Computed values

Compound; Space group; Case; Functional; Work function [eV]
V4SiSb2; I4/mcm; (101) surface, 4.2 Å film; WC; 4.5
PtZn3(100); I4/mmm; 5.6 Å thick; PBEsol; 4.6